TASK on r²SCAN geometries gives InP:Sn (F-43m, N_Sn = 6.1×10²⁰ cm⁻³, 3.12% of P sites) (non-SOC calculation, ordered array of charge-neutral dopants, undoped r2SCAN+rVV10 cell parameters) (remark: not checked against measurements; its carriers are neither clearly free nor bound; the valence band edge is ill-defined) a shift of the lowest minority-spin VBM-derived level upon doping of -0.341 eV, a VBM spectral weight in the lowest of its split levels (minority spin) of 39 %, a doping-induced shift of the second-lowest level of the split valence band edge (minority spin) of 0.382 eV and a host VBM character of the second-lowest VBM-derived minority-spin level of 59 %.